DFT results

Q: What does PBE+D3(BJ) give for LiAg (P4/mmm) (remark: doubtful: the cell and its end members may not have kept one structure)?
A: The ΔH_mix from the Fm3̄m end members Li and Ag is -243.2 meV per atom.